Relaxed structures from a DFT study of the reaction N-H* + N-Ga(NH2)2* → (N)2Ga(NH2)* + NH3 (condensation; following N-H* + GaMe3 → N-GaMe2* + CH4 and then N-GaMe2* + NH3 → N-GaMe(NH2)* + CH4 and then N-GaMe(NH2)* + NH3 → N-Ga(NH2)2* + CH4; the grafted Ga is bonded to one N and one NH2 of the surface) on β-Si3N4(0001) with 6.0 NH2 and 6.0 NH per nm²

They can include metastable forms, forms that only their symmetry keeps from distorting, and reference structures, such as a clean host or a free molecule. Many lattices were held, and may come from another functional. Learned potentials proposed many of the starting structures, and made any amorphous part.

A slab (1 Ga, 48 H, 71 N and 45 Si atoms), relaxed in r2SCAN+rVV10 with the first 60 atoms held:
165
Lattice="13.1581 0 0 -6.5791 11.3953 0 0 0 25" pbc="T T F"
H 10.907 0.976 6
H 6.859 1.361 6
H 1.971 1.461 6
H 4.328 4.775 6
H 0.28 5.159 6
H 8.55 5.26 6
H -2.251 8.573 6
H 6.859 8.958 6
H 1.971 9.058 6
H 4.546 1.866 6.36
H -0.657 2.727 6.36
H 9.268 3.005 6.359
H -2.033 5.664 6.36
H 5.922 6.525 6.36
H 2.69 6.803 6.359
H 4.546 9.463 6.36
H -0.657 10.323 6.36
H -3.89 10.602 6.359
N 8.772 0 7.197
Si 10.487 0.212 7.197
Si 7.731 1.378 7.197
Si 1.52 2.207 7.197
N -0.203 2.392 7.197
N 4.609 2.426 7.197
N 8.752 2.779 7.197
N 2.193 3.798 7.197
Si 3.908 4.011 7.197
Si 1.152 5.177 7.197
Si 8.099 6.006 7.197
N -1.97 6.225 7.197
N 6.376 6.19 7.197
N 2.173 6.577 7.197
N -4.386 7.597 7.197
Si -2.672 7.809 7.197
Si 7.731 8.975 7.197
Si 1.52 9.804 7.197
N -0.203 9.989 7.197
N 4.609 10.023 7.197
N -4.406 10.375 7.197
N 4.386 0 8.649
N 10.985 1.02 8.649
N 1.97 1.372 8.649
N 6.782 1.406 8.649
Si 5.059 1.591 8.649
Si -1.152 2.42 8.649
Si 9.251 3.586 8.649
N -2.193 3.798 8.649
N 4.406 4.818 8.649
N 0.203 5.205 8.649
N 8.549 5.171 8.649
Si -1.52 5.39 8.649
Si 5.427 6.218 8.649
Si 2.672 7.384 8.649
N 4.386 7.597 8.649
N -2.173 8.617 8.649
N 1.97 8.969 8.649
N 6.782 9.003 8.649
Si 5.059 9.188 8.649
Si -1.152 10.017 8.649
Si -3.908 11.183 8.649
N 8.773 0.004 10.124
Si 10.497 0.202 10.099
Si 7.741 1.393 10.096
Si 1.507 2.213 10.1
N -0.216 2.394 10.09
N 4.612 2.411 10.085
N 8.759 2.797 10.096
N 2.196 3.8 10.133
Si 3.914 4 10.104
Si 1.16 5.195 10.11
Si 8.083 6.01 10.099
N -1.959 6.211 10.098
N 6.36 6.193 10.095
N 2.185 6.593 10.101
N -4.39 7.601 10.136
Si -2.666 7.792 10.1
Si 7.728 8.989 10.103
Si 1.514 9.805 10.091
N -0.215 9.983 10.092
N 4.615 10.011 10.105
N -4.41 10.392 10.095
N 10.996 1.016 11.544
N 6.788 1.424 11.544
Si 5.067 1.564 11.527
N 1.97 8.987 11.544
Si -1.17 9.995 11.543
N 1.948 1.382 11.559
Si -1.153 2.421 11.554
Si 9.252 3.611 11.552
N -2.191 3.804 11.648
N 4.433 4.789 11.567
N 0.227 5.2 11.566
N 8.532 5.181 11.553
Si -1.482 5.385 11.56
Si 5.409 6.216 11.551
Si 2.646 7.371 11.608
N 4.383 7.599 11.65
N -2.17 8.591 11.558
N 6.782 9.02 11.562
Si 5.048 9.195 11.588
Si -3.923 11.204 11.552
N -2.202 11.376 11.623
N -0.147 2.447 12.938
N 4.525 2.392 12.898
N 8.742 2.758 12.942
N -2.016 6.249 12.94
N 6.429 6.225 12.928
Si 1.53 9.875 12.94
N -0.165 10.037 12.93
N -4.408 10.327 12.944
Si 10.492 0.236 13.002
Si 7.717 1.394 13.002
Si 1.548 2.244 13.015
Si 3.923 3.986 13.015
Si 1.199 5.241 13.037
Si 8.122 6.004 13.015
N 2.184 6.583 13.007
Si -2.68 7.816 13.019
Si 7.731 8.959 12.996
N 4.539 10.041 12.988
N 8.776 0.041 13.141
N 2.22 3.828 13.203
N 8.767 7.597 13.191
H 4.092 1.764 13.576
H 9.521 2.654 13.599
H -0.456 3.182 13.581
H -2.418 5.61 13.626
H 6.063 6.841 13.646
H -3.633 10.253 13.607
H -0.489 10.75 13.587
H 3.2 6.868 14.158
H 1.718 8.062 14.338
N 10.892 1.183 14.391
N 6.724 1.286 14.415
N 2.106 1.395 14.423
N 0.153 5.079 14.426
N 8.669 5.182 14.43
N -2.243 8.739 14.416
N 2.035 9.038 14.409
H 1.822 0.429 14.516
H 11.855 1.473 14.498
H 6 1.983 14.532
H 5.647 4.501 14.468
N 4.636 4.606 14.495
H -1.265 8.976 14.511
N 6.724 8.987 14.45
H 8.427 4.209 14.551
H -0.512 5.827 14.573
Ga 4.162 9.108 14.587
H 6.526 9.949 14.713
H 4.603 6.422 14.907
N 3.937 7.207 14.937
H 7.214 8.559 15.232
H 1.66 9.501 15.233
H 10.49 0.836 15.254
H 7.244 1.135 15.271
H 1.972 1.906 15.286
H 4.276 4.065 15.277
H 0.661 4.88 15.279
H 8.629 5.705 15.294
H -2.629 8.397 15.286
H 3.463 7.127 15.835
N 4.234 10.042 16.227
H 4.998 10.705 16.303
H 4.327 9.422 17.026

A slab (1 Ga, 48 H, 71 N and 45 Si atoms), relaxed in r2SCAN+rVV10 with the first 60 atoms held:
165
Lattice="13.1581 0 0 -6.5791 11.3953 0 0 0 25" pbc="T T F"
H 10.907 0.976 6
H 6.859 1.361 6
H 1.971 1.461 6
H 4.328 4.775 6
H 0.28 5.159 6
H 8.55 5.26 6
H -2.251 8.573 6
H 6.859 8.958 6
H 1.971 9.058 6
H 4.546 1.866 6.36
H -0.657 2.727 6.36
H 9.268 3.005 6.359
H -2.033 5.664 6.36
H 5.922 6.525 6.36
H 2.69 6.803 6.359
H 4.546 9.463 6.36
H -0.657 10.323 6.36
H -3.89 10.602 6.359
N 8.772 0 7.197
Si 10.487 0.212 7.197
Si 7.731 1.378 7.197
Si 1.52 2.207 7.197
N -0.203 2.392 7.197
N 4.609 2.426 7.197
N 8.752 2.779 7.197
N 2.193 3.798 7.197
Si 3.908 4.011 7.197
Si 1.152 5.177 7.197
Si 8.099 6.006 7.197
N -1.97 6.225 7.197
N 6.376 6.19 7.197
N 2.173 6.577 7.197
N -4.386 7.597 7.197
Si -2.672 7.809 7.197
Si 7.731 8.975 7.197
Si 1.52 9.804 7.197
N -0.203 9.989 7.197
N 4.609 10.023 7.197
N -4.406 10.375 7.197
N 4.386 0 8.649
N 10.985 1.02 8.649
N 1.97 1.372 8.649
N 6.782 1.406 8.649
Si 5.059 1.591 8.649
Si -1.152 2.42 8.649
Si 9.251 3.586 8.649
N -2.193 3.798 8.649
N 4.406 4.818 8.649
N 0.203 5.205 8.649
N 8.549 5.171 8.649
Si -1.52 5.39 8.649
Si 5.427 6.218 8.649
Si 2.672 7.384 8.649
N 4.386 7.597 8.649
N -2.173 8.617 8.649
N 1.97 8.969 8.649
N 6.782 9.003 8.649
Si 5.059 9.188 8.649
Si -1.152 10.017 8.649
Si -3.908 11.183 8.649
N 8.776 0.003 10.114
Si 10.499 0.195 10.1
Si 7.743 1.39 10.095
Si 1.506 2.209 10.097
N -0.215 2.391 10.089
N 4.618 2.419 10.088
N 8.759 2.794 10.093
N 2.196 3.796 10.126
Si 3.913 4.001 10.097
Si 1.157 5.182 10.098
Si 8.087 6.009 10.099
N -1.966 6.212 10.094
N 6.362 6.193 10.093
N 2.191 6.579 10.097
N 8.766 7.604 10.14
Si -2.667 7.799 10.101
Si 7.724 8.993 10.112
Si 1.514 9.808 10.101
N -0.213 9.987 10.092
N 4.621 10.003 10.121
N -4.404 10.39 10.094
N 11.004 1 11.543
N 6.795 1.428 11.543
Si 5.081 1.587 11.54
Si -1.159 2.409 11.549
N 0.21 5.174 11.542
Si -1.501 5.373 11.547
Si 5.413 6.22 11.547
Si -1.157 10.007 11.55
Si -3.898 11.208 11.54
N 4.395 0.003 11.624
N 1.956 1.378 11.551
Si 9.245 3.598 11.556
N 10.962 3.792 11.643
N 4.408 4.813 11.553
N 8.537 5.176 11.551
Si 2.664 7.396 11.558
N -2.159 8.598 11.555
N 1.965 8.982 11.552
N 6.79 9.033 11.59
Si 5.052 9.207 11.632
N 4.389 7.604 11.656
N -0.146 2.44 12.926
N 4.553 2.444 12.914
N 8.743 2.745 12.945
N -2.004 6.241 12.932
N 6.436 6.22 12.922
N 2.144 6.541 12.934
N -0.172 10.035 12.945
N -4.354 10.329 12.929
Si 10.489 0.233 13.01
Si 7.73 1.37 13
Si 1.544 2.221 13.006
Si 3.896 4.02 12.998
Si 1.147 5.177 13.01
Si 8.134 6.006 13.011
Si -2.66 7.814 13.014
Si 7.776 8.974 13.006
Si 1.521 9.818 13.009
N 8.775 0.014 13.111
N 4.549 10.026 13.06
N 2.199 3.813 13.172
N -4.368 7.594 13.177
H 4.136 1.814 13.601
H 9.523 2.638 13.605
H -0.478 3.134 13.597
H -2.418 5.607 13.617
H 6.096 6.884 13.606
H -3.582 10.27 13.594
H -0.488 10.759 13.593
H 2.038 7.211 13.714
N 10.884 1.21 14.379
N 6.727 1.269 14.409
N 2.108 1.39 14.417
H 11.862 1.468 14.44
N 0.158 5.114 14.427
N 8.68 5.184 14.425
N -2.222 8.715 14.425
N 2.004 8.911 14.388
H 1.825 0.423 14.512
H 8.44 4.21 14.549
H 5.485 4.747 14.526
N 4.469 4.782 14.464
H -1.244 8.961 14.509
N 6.882 9.024 14.513
H 6.053 2.009 14.552
H -0.506 5.865 14.554
H 6.353 9.891 14.576
Ga 3.843 9.238 14.674
H 4.353 6.551 14.825
H 10.594 0.747 15.242
H 1.432 9.115 15.202
H 7.242 1.064 15.257
H 1.958 1.903 15.277
H 4.075 4.299 15.267
H 0.676 4.932 15.277
H 8.657 5.709 15.287
N 4.544 7.462 15.311
H 5.555 7.631 15.341
H -2.585 8.334 15.29
H 7.558 9.004 15.273
N 4.109 10.284 16.241
H 4.215 7.361 16.267
H 5.072 10.424 16.532
H 3.619 9.912 17.05

A slab (1 Ga, 45 H, 70 N and 45 Si atoms), relaxed in r2SCAN+rVV10 with the first 60 atoms held:
161
Lattice="13.1581 0 0 -6.5791 11.3953 0 0 0 25" pbc="T T F"
H 10.907 0.976 6
H 6.859 1.361 6
H 1.971 1.461 6
H 4.328 4.775 6
H 0.28 5.159 6
H 8.55 5.26 6
H -2.251 8.573 6
H 6.859 8.958 6
H 1.971 9.058 6
H 4.546 1.866 6.36
H -0.657 2.727 6.36
H 9.268 3.005 6.359
H -2.033 5.664 6.36
H 5.922 6.525 6.36
H 2.69 6.803 6.359
H 4.546 9.463 6.36
H -0.657 10.323 6.36
H -3.89 10.602 6.359
N 8.772 0 7.197
Si 10.487 0.212 7.197
Si 7.731 1.378 7.197
Si 1.52 2.207 7.197
N -0.203 2.392 7.197
N 4.609 2.426 7.197
N 8.752 2.779 7.197
N 2.193 3.798 7.197
Si 3.908 4.011 7.197
Si 1.152 5.177 7.197
Si 8.099 6.006 7.197
N -1.97 6.225 7.197
N 6.376 6.19 7.197
N 2.173 6.577 7.197
N -4.386 7.597 7.197
Si -2.672 7.809 7.197
Si 7.731 8.975 7.197
Si 1.52 9.804 7.197
N -0.203 9.989 7.197
N 4.609 10.023 7.197
N -4.406 10.375 7.197
N 4.386 0 8.649
N 10.985 1.02 8.649
N 1.97 1.372 8.649
N 6.782 1.406 8.649
Si 5.059 1.591 8.649
Si -1.152 2.42 8.649
Si 9.251 3.586 8.649
N -2.193 3.798 8.649
N 4.406 4.818 8.649
N 0.203 5.205 8.649
N 8.549 5.171 8.649
Si -1.52 5.39 8.649
Si 5.427 6.218 8.649
Si 2.672 7.384 8.649
N 4.386 7.597 8.649
N -2.173 8.617 8.649
N 1.97 8.969 8.649
N 6.782 9.003 8.649
Si 5.059 9.188 8.649
Si -1.152 10.017 8.649
Si -3.908 11.183 8.649
N 8.774 -0.001 10.131
Si 10.493 0.195 10.091
Si 7.739 1.388 10.103
Si 1.506 2.209 10.101
N -0.221 2.394 10.097
N 4.621 2.413 10.095
N 8.76 2.793 10.097
N 2.194 3.798 10.13
Si 3.916 3.995 10.101
Si 1.161 5.19 10.1
Si 8.086 6.009 10.1
N -1.962 6.214 10.093
N 6.363 6.18 10.093
N 2.174 6.594 10.095
N 8.77 7.599 10.129
Si -2.668 7.801 10.1
Si 7.731 8.988 10.111
Si 1.508 9.8 10.11
N -0.216 9.991 10.086
N 4.617 10.006 10.1
N -4.404 10.39 10.092
N 10.97 1.026 11.543
Si 5.414 6.195 11.55
N -2.167 8.604 11.548
Si -1.164 10.013 11.539
Si -3.907 11.2 11.547
N 4.387 0.008 11.628
N 1.939 1.373 11.558
N 6.805 1.425 11.562
Si 5.085 1.59 11.557
Si -1.169 2.419 11.551
Si 9.246 3.607 11.552
N 4.416 4.786 11.559
N 0.217 5.21 11.555
N 8.537 5.182 11.557
Si -1.501 5.394 11.553
Si 2.664 7.407 11.558
N 4.385 7.572 11.617
N 1.951 8.98 11.569
N 6.795 9.01 11.574
Si 5.064 9.162 11.569
N -2.194 3.809 11.653
Si 10.456 0.155 12.941
N 4.562 2.446 12.942
N 8.749 2.724 12.932
N 6.425 6.22 12.935
N -2.007 6.259 12.936
N 2.178 6.516 12.932
N -0.162 10.033 12.905
N 4.523 10 12.921
N -4.376 10.32 12.926
Si 7.722 1.357 13.036
Si 1.532 2.203 13.02
N -0.177 2.424 12.957
Si 3.894 4.017 13.02
Si 1.15 5.162 13.014
Si 8.121 6.022 13.014
Si -2.669 7.836 13.017
Si 7.734 8.973 13.038
Si 1.521 9.79 13.066
N 8.776 0 13.198
N 2.187 3.79 13.184
N -4.371 7.602 13.184
H 4.146 1.807 13.621
H -0.463 3.18 13.587
H -2.414 5.625 13.624
H 2.912 6.508 13.64
H 6.074 6.887 13.621
H -3.617 10.282 13.608
H -0.543 10.629 13.635
H 9.359 2.904 13.72
H 12.083 1.248 14.239
N 2.078 1.359 14.424
N 4.336 4.921 14.427
N 0.139 5.084 14.419
N 8.652 5.175 14.438
N -2.213 8.728 14.426
H 1.792 0.395 14.535
N 11.27 0.657 14.464
N 6.767 1.319 14.456
H -0.515 5.846 14.547
H 1.508 8.001 14.54
N 1.75 8.984 14.548
N 6.781 9.014 14.464
H 6.045 1.994 14.646
H 8.177 4.304 14.642
H 5.32 5.116 14.555
H -1.226 8.891 14.587
Ga 5.193 9.937 14.681
H 2.569 9.137 15.136
H 10.713 1.111 15.181
H 7.097 0.812 15.262
H 1.999 1.877 15.289
H 3.91 4.594 15.285
H 0.648 4.896 15.274
H 8.652 5.768 15.259
H -2.674 8.428 15.275
H 7.283 8.715 15.292
N 4.241 9.548 16.235
H 4.655 8.836 16.824
H 3.993 10.333 16.822

A slab (1 Ga, 45 H, 70 N and 45 Si atoms), relaxed in r2SCAN+rVV10 with the first 60 atoms held:
161
Lattice="13.1581 0 0 -6.5791 11.3953 0 0 0 25" pbc="T T F"
H 10.907 0.976 6
H 6.859 1.361 6
H 1.971 1.461 6
H 4.328 4.775 6
H 0.28 5.159 6
H 8.55 5.26 6
H -2.251 8.573 6
H 6.859 8.958 6
H 1.971 9.058 6
H 4.546 1.866 6.36
H -0.657 2.727 6.36
H 9.268 3.005 6.359
H -2.033 5.664 6.36
H 5.922 6.525 6.36
H 2.69 6.803 6.359
H 4.546 9.463 6.36
H -0.657 10.323 6.36
H -3.89 10.602 6.359
N 8.772 0 7.197
Si 10.487 0.212 7.197
Si 7.731 1.378 7.197
Si 1.52 2.207 7.197
N -0.203 2.392 7.197
N 4.609 2.426 7.197
N 8.752 2.779 7.197
N 2.193 3.798 7.197
Si 3.908 4.011 7.197
Si 1.152 5.177 7.197
Si 8.099 6.006 7.197
N -1.97 6.225 7.197
N 6.376 6.19 7.197
N 2.173 6.577 7.197
N -4.386 7.597 7.197
Si -2.672 7.809 7.197
Si 7.731 8.975 7.197
Si 1.52 9.804 7.197
N -0.203 9.989 7.197
N 4.609 10.023 7.197
N -4.406 10.375 7.197
N 4.386 0 8.649
N 10.985 1.02 8.649
N 1.97 1.372 8.649
N 6.782 1.406 8.649
Si 5.059 1.591 8.649
Si -1.152 2.42 8.649
Si 9.251 3.586 8.649
N -2.193 3.798 8.649
N 4.406 4.818 8.649
N 0.203 5.205 8.649
N 8.549 5.171 8.649
Si -1.52 5.39 8.649
Si 5.427 6.218 8.649
Si 2.672 7.384 8.649
N 4.386 7.597 8.649
N -2.173 8.617 8.649
N 1.97 8.969 8.649
N 6.782 9.003 8.649
Si 5.059 9.188 8.649
Si -1.152 10.017 8.649
Si -3.908 11.183 8.649
N 8.774 0 10.131
Si 10.494 0.195 10.091
Si 7.739 1.389 10.103
Si 1.506 2.208 10.101
N -0.22 2.395 10.096
N 4.621 2.413 10.095
N 8.761 2.794 10.098
N 2.194 3.798 10.13
Si 3.916 3.995 10.101
Si 1.161 5.19 10.099
Si 8.086 6.009 10.1
N -1.962 6.214 10.093
N 6.363 6.18 10.093
N 2.174 6.593 10.094
N -4.389 7.599 10.131
Si -2.668 7.801 10.101
Si 7.731 8.989 10.112
Si 1.508 9.802 10.107
N -0.216 9.991 10.088
N 4.616 10.005 10.1
N -4.403 10.39 10.093
N 10.972 1.025 11.543
Si 5.415 6.194 11.55
N -2.165 8.603 11.55
Si -1.163 10.011 11.543
Si -3.905 11.2 11.548
N 4.389 0.008 11.631
N 1.941 1.373 11.557
N 6.805 1.425 11.562
Si 5.084 1.59 11.558
Si -1.168 2.42 11.551
Si 9.247 3.609 11.552
N 4.416 4.786 11.559
N 0.217 5.211 11.554
N 8.536 5.182 11.558
Si -1.501 5.395 11.554
Si 2.665 7.405 11.555
N 4.384 7.571 11.616
N 1.951 8.979 11.563
N 6.793 9.013 11.575
Si 5.063 9.161 11.57
N -2.193 3.809 11.653
Si 10.46 0.155 12.942
N 4.563 2.446 12.943
N 8.751 2.725 12.933
N 6.423 6.222 12.935
N -2.009 6.26 12.937
N 2.178 6.516 12.932
N -0.161 10.028 12.914
N 4.51 9.993 12.921
N -4.375 10.32 12.925
Si 7.723 1.361 13.035
Si 1.533 2.202 13.021
N -0.176 2.424 12.955
Si 3.894 4.017 13.02
Si 1.15 5.161 13.014
Si 8.12 6.023 13.015
Si -2.672 7.836 13.019
Si 7.732 8.976 13.041
Si 1.524 9.796 13.051
N 8.777 0.003 13.195
N 2.187 3.79 13.183
N -4.374 7.604 13.182
H 4.147 1.807 13.622
H -0.464 3.177 13.589
H -2.415 5.625 13.623
H 2.918 6.495 13.633
H 6.077 6.894 13.619
H -3.619 10.284 13.609
H -0.53 10.647 13.632
H 9.369 2.898 13.718
H 12.088 1.24 14.25
N 6.755 1.311 14.448
N 2.078 1.359 14.424
N 4.336 4.924 14.427
N 0.139 5.083 14.418
N 8.652 5.177 14.437
N -2.222 8.729 14.427
H 1.789 0.395 14.536
N 11.275 0.648 14.464
H 5.32 5.124 14.548
H -0.52 5.839 14.55
H 1.463 8.01 14.505
N 1.761 8.978 14.538
N 6.779 9.021 14.465
H 6.051 2.008 14.633
H 8.184 4.303 14.638
H -1.24 8.908 14.592
Ga 5.191 9.937 14.689
H 2.678 9.014 14.971
H 10.731 1.077 15.205
H 7.13 0.87 15.275
H 1.996 1.875 15.29
H 3.921 4.586 15.286
H 0.64 4.883 15.274
H 8.648 5.767 15.261
H -2.69 8.439 15.276
H 7.28 8.735 15.298
N 4.416 9.641 16.344
H 3.522 10.06 16.562
H 4.425 8.693 16.697

A slab (1 Ga, 45 H, 70 N and 45 Si atoms), relaxed in r2SCAN+rVV10 with the first 60 atoms held:
161
Lattice="13.1581 0 0 -6.5791 11.3953 0 0 0 25" pbc="T T F"
H 10.907 0.976 6
H 6.859 1.361 6
H 1.971 1.461 6
H 4.328 4.775 6
H 0.28 5.159 6
H 8.55 5.26 6
H -2.251 8.573 6
H 6.859 8.958 6
H 1.971 9.058 6
H 4.546 1.866 6.36
H -0.657 2.727 6.36
H 9.268 3.005 6.359
H -2.033 5.664 6.36
H 5.922 6.525 6.36
H 2.69 6.803 6.359
H 4.546 9.463 6.36
H -0.657 10.323 6.36
H -3.89 10.602 6.359
N 8.772 0 7.197
Si 10.487 0.212 7.197
Si 7.731 1.378 7.197
Si 1.52 2.207 7.197
N -0.203 2.392 7.197
N 4.609 2.426 7.197
N 8.752 2.779 7.197
N 2.193 3.798 7.197
Si 3.908 4.011 7.197
Si 1.152 5.177 7.197
Si 8.099 6.006 7.197
N -1.97 6.225 7.197
N 6.376 6.19 7.197
N 2.173 6.577 7.197
N -4.386 7.597 7.197
Si -2.672 7.809 7.197
Si 7.731 8.975 7.197
Si 1.52 9.804 7.197
N -0.203 9.989 7.197
N 4.609 10.023 7.197
N -4.406 10.375 7.197
N 4.386 0 8.649
N 10.985 1.02 8.649
N 1.97 1.372 8.649
N 6.782 1.406 8.649
Si 5.059 1.591 8.649
Si -1.152 2.42 8.649
Si 9.251 3.586 8.649
N -2.193 3.798 8.649
N 4.406 4.818 8.649
N 0.203 5.205 8.649
N 8.549 5.171 8.649
Si -1.52 5.39 8.649
Si 5.427 6.218 8.649
Si 2.672 7.384 8.649
N 4.386 7.597 8.649
N -2.173 8.617 8.649
N 1.97 8.969 8.649
N 6.782 9.003 8.649
Si 5.059 9.188 8.649
Si -1.152 10.017 8.649
Si -3.908 11.183 8.649
N 8.769 0 10.127
Si 10.489 0.204 10.097
Si 7.736 1.391 10.101
Si 1.507 2.206 10.102
N -0.217 2.393 10.092
N 4.614 2.412 10.094
N 8.758 2.791 10.092
N 2.193 3.797 10.131
Si 3.913 3.998 10.101
Si 1.161 5.189 10.101
Si 8.089 6.007 10.1
N -1.959 6.214 10.094
N 6.363 6.187 10.092
N 2.186 6.589 10.095
N -4.385 7.598 10.13
Si -2.664 7.799 10.101
Si 7.734 8.985 10.107
Si 1.507 9.805 10.1
N -0.218 9.988 10.093
N 4.614 10.011 10.102
N -4.403 10.389 10.096
N 10.965 1.033 11.537
Si -1.164 2.416 11.549
N 8.544 5.172 11.547
N 1.95 1.374 11.558
N 6.789 1.422 11.553
Si 5.07 1.585 11.556
Si 9.252 3.598 11.552
N -2.19 3.805 11.646
N 4.41 4.802 11.554
N 0.22 5.22 11.554
Si -1.499 5.39 11.554
Si 5.423 6.202 11.553
Si 2.678 7.398 11.556
N -2.162 8.6 11.553
N 1.967 8.973 11.552
N 6.793 9.001 11.564
Si 5.072 9.195 11.573
Si -1.162 10.008 11.555
Si -3.919 11.192 11.562
N 4.396 7.594 11.658
N -2.198 11.393 11.651
N -0.159 2.428 12.932
N 4.56 2.452 12.94
N 8.751 2.727 12.935
N 6.438 6.186 12.929
N -1.999 6.253 12.94
N 2.178 6.525 12.939
N -0.15 10.022 12.93
N 4.576 10.082 12.94
N -4.415 10.311 12.944
Si 10.467 0.242 12.995
Si 7.719 1.365 13.014
Si 1.535 2.21 13.018
Si 3.898 4.025 13.015
Si 1.147 5.163 13.017
Si 8.136 5.996 13.011
Si -2.669 7.823 13.015
Si 7.725 8.937 13.028
Si 1.549 9.808 13.009
N 8.768 0.004 13.165
N 2.194 3.8 13.183
N -4.368 7.584 13.168
H 4.133 1.819 13.618
H 9.505 2.677 13.622
H -0.493 3.119 13.606
H -2.425 5.619 13.617
H 2.933 6.479 13.624
H 6.094 6.839 13.629
H -3.656 10.271 13.627
H -0.483 10.708 13.609
N 10.928 1.112 14.415
N 6.726 1.288 14.427
N 2.09 1.372 14.423
N 4.346 4.932 14.423
N 0.148 5.093 14.425
N 8.696 5.171 14.422
N -2.235 8.731 14.42
N 6.738 8.862 14.441
H 1.771 0.419 14.545
H 11.899 1.383 14.497
H 1.678 8.01 14.497
H -1.257 8.953 14.546
N 2.033 8.96 14.45
H 6.049 2.028 14.557
H 8.386 4.22 14.569
H 5.337 5.089 14.556
H -0.528 5.832 14.56
Ga 5.026 9.492 14.622
H 7.195 8.419 15.228
H 10.571 0.738 15.287
H 7.238 1.099 15.279
H 2.014 1.9 15.283
H 3.913 4.601 15.276
H 0.637 4.868 15.282
H 8.665 5.713 15.275
H -2.662 8.414 15.28
H 1.725 9.48 15.267
N 4.356 9.765 16.315
H 3.489 9.266 16.466
H 5.006 9.496 17.045

A slab (1 Ga, 45 H, 70 N and 45 Si atoms), relaxed in r2SCAN+rVV10 with the first 60 atoms held:
161
Lattice="13.1581 0 0 -6.5791 11.3953 0 0 0 25" pbc="T T F"
H 10.907 0.976 6
H 6.859 1.361 6
H 1.971 1.461 6
H 4.328 4.775 6
H 0.28 5.159 6
H 8.55 5.26 6
H -2.251 8.573 6
H 6.859 8.958 6
H 1.971 9.058 6
H 4.546 1.866 6.36
H -0.657 2.727 6.36
H 9.268 3.005 6.359
H -2.033 5.664 6.36
H 5.922 6.525 6.36
H 2.69 6.803 6.359
H 4.546 9.463 6.36
H -0.657 10.323 6.36
H -3.89 10.602 6.359
N 8.772 0 7.197
Si 10.487 0.212 7.197
Si 7.731 1.378 7.197
Si 1.52 2.207 7.197
N -0.203 2.392 7.197
N 4.609 2.426 7.197
N 8.752 2.779 7.197
N 2.193 3.798 7.197
Si 3.908 4.011 7.197
Si 1.152 5.177 7.197
Si 8.099 6.006 7.197
N -1.97 6.225 7.197
N 6.376 6.19 7.197
N 2.173 6.577 7.197
N -4.386 7.597 7.197
Si -2.672 7.809 7.197
Si 7.731 8.975 7.197
Si 1.52 9.804 7.197
N -0.203 9.989 7.197
N 4.609 10.023 7.197
N -4.406 10.375 7.197
N 4.386 0 8.649
N 10.985 1.02 8.649
N 1.97 1.372 8.649
N 6.782 1.406 8.649
Si 5.059 1.591 8.649
Si -1.152 2.42 8.649
Si 9.251 3.586 8.649
N -2.193 3.798 8.649
N 4.406 4.818 8.649
N 0.203 5.205 8.649
N 8.549 5.171 8.649
Si -1.52 5.39 8.649
Si 5.427 6.218 8.649
Si 2.672 7.384 8.649
N 4.386 7.597 8.649
N -2.173 8.617 8.649
N 1.97 8.969 8.649
N 6.782 9.003 8.649
Si 5.059 9.188 8.649
Si -1.152 10.017 8.649
Si -3.908 11.183 8.649
N 8.774 -0.001 10.131
Si 10.493 0.195 10.091
Si 7.739 1.388 10.103
Si 1.505 2.209 10.101
N -0.221 2.394 10.097
N 4.621 2.413 10.095
N 8.761 2.793 10.097
N 2.194 3.797 10.13
Si 3.916 3.995 10.101
Si 1.162 5.19 10.099
Si 8.086 6.009 10.1
N -1.962 6.214 10.093
N 6.363 6.18 10.093
N 2.174 6.594 10.095
N 8.77 7.599 10.129
Si -2.668 7.801 10.1
Si 7.731 8.988 10.111
Si 1.508 9.801 10.11
N -0.216 9.991 10.086
N 4.617 10.005 10.1
N -4.403 10.39 10.092
N 10.969 1.026 11.543
N -2.167 8.604 11.549
Si -1.164 10.013 11.54
Si -3.906 11.201 11.547
N 4.387 0.008 11.629
N 1.939 1.373 11.557
N 6.805 1.424 11.562
Si 5.085 1.589 11.557
Si -1.169 2.419 11.551
Si 9.246 3.608 11.552
N 4.415 4.786 11.559
N 0.217 5.209 11.554
N 8.537 5.182 11.557
Si -1.5 5.394 11.552
Si 5.414 6.194 11.55
Si 2.665 7.407 11.558
N 4.385 7.572 11.618
N 1.952 8.98 11.569
N 6.795 9.01 11.574
Si 5.065 9.161 11.569
N -2.193 3.809 11.653
Si 10.456 0.155 12.941
N 4.563 2.446 12.943
N 8.749 2.724 12.931
N 6.425 6.219 12.934
N -2.006 6.259 12.936
N 2.177 6.517 12.933
N -0.162 10.032 12.905
N 4.523 10 12.921
N -4.376 10.32 12.926
Si 7.722 1.357 13.036
Si 1.532 2.203 13.02
N -0.178 2.424 12.957
Si 3.894 4.017 13.021
Si 1.151 5.162 13.013
Si 8.121 6.022 13.014
Si -2.668 7.835 13.017
Si 7.735 8.973 13.038
Si 1.521 9.79 13.066
N 8.775 0 13.197
N 2.187 3.79 13.184
N -4.371 7.602 13.184
H 4.148 1.807 13.621
H -0.463 3.18 13.587
H -2.409 5.625 13.624
H 2.909 6.511 13.642
H 6.072 6.883 13.622
H -3.618 10.284 13.608
H -0.544 10.626 13.637
H 9.354 2.909 13.722
H 12.08 1.248 14.243
N 2.077 1.359 14.424
N 4.335 4.919 14.429
N 0.14 5.084 14.42
N 8.65 5.175 14.438
N -2.212 8.725 14.427
H 1.788 0.396 14.537
N 11.268 0.656 14.465
N 6.77 1.322 14.457
H 1.503 8.005 14.544
N 1.749 8.986 14.549
N 6.782 9.014 14.465
H 6.046 1.997 14.646
H 8.171 4.307 14.644
H 5.319 5.11 14.565
H -0.51 5.848 14.553
H -1.226 8.886 14.592
Ga 5.194 9.936 14.681
H 2.57 9.137 15.135
H 10.708 1.106 15.182
H 7.1 0.817 15.264
H 2 1.878 15.289
H 3.901 4.597 15.285
H 0.648 4.888 15.273
H 8.655 5.768 15.259
H -2.68 8.429 15.274
H 7.283 8.715 15.292
N 4.243 9.546 16.235
H 4.66 8.835 16.824
H 3.993 10.33 16.823
